At the DFT (r2SCAN) level, Cu$_{3}$FeHf$_{4}$ [Pmmm] shows a magnetisation of 0.070 T and a spin polarisation at Fermi level of 32 %.

According to DFT (r2SCAN), Rb$_{2}$U$_{2}$O$_{7}$ (rubidium diuranate) [P2$_{1}$/c] has a mean electron effective mass of 6.90 m_e.

At the DFT (r2SCAN) level, Pt$_{4}$NiSr$_{2}$Ge$_{3}$ [P$\bar{4}$m2] shows a volume of 19.2 Å³/atom.

According to DFT (r2SCAN), mertieite-II (Pd$_{8}$Sb$_{3}$) has an interband ε2 (0.5 eV) of 110, an interband ε2 (0.75 eV) of 64, an interband ε2 (1 eV) of 43, an interband ε2 (1.25 eV) of 33, an interband ε2 (1.5 eV) of 24 and an interband ε2 (2 eV) of 18.

According to r2SCAN+rVV10, ordered InAs$_{0.75}$P$_{0.25}$ [P$\bar{4}$3m] has a bulk over shear modulus of 2.10, a longitudinal sound speed of 4.35 km/s, a transverse sound speed of 2.35 km/s, a mean sound speed of 2.62 km/s, a Debye temperature of 259 K and a minimum lattice thermal conductivity of 0.55 W/(m K).

At the DFT (r2SCAN) level, SnCo$_{13}$La$_{6}$ [I4/mcm] shows a formation energy of -0.13 eV/atom.

According to DFT (r2SCAN), IrMnS$_{3}$ [R$\bar{3}$] has a states at Fermi level with spin-orbit coupling of 0.31 per eV per atom and a cohesive energy with spin-orbit coupling of 4.34 eV/atom.

At the DFT (r2SCAN) level, Bi$_{8}$Ni$_{8}$SI [P4] shows a permittivity at 633 nm (ε1) of 8.6 and a permittivity at 633 nm (ε2) of 17.

According to DFT (r2SCAN), ZnCu$_{2}$F$_{6}$ [Pnnm] has a shear modulus of 27.2 GPa, a Young's modulus of 70.7 GPa, a Poisson ratio of 0.30, a density of 4.72 g/cm³, a hydrostatic bulk modulus of 51.8 GPa and a universal anisotropy index of 1.0.

According to DFT (r2SCAN), TaPtZnO$_{6}$ [P4$_{2}$nm] has a quadrupole coupling size (Ta) of 831 MHz and a highest NQR line (Ta) of 175 MHz.

At the r2SCAN+rVV10 level, CrInS$_{3}$ [P2$_{1}$/m] shows an energy above hull of 71 meV/atom, a cohesive energy of 3.97 eV/atom and a density of 4.35 g/cm³.

According to hybrid DFT (HSE06), UCaLiN$_{3}$ [P2$_{1}$/m] has a calculated band gap of 2.69 eV.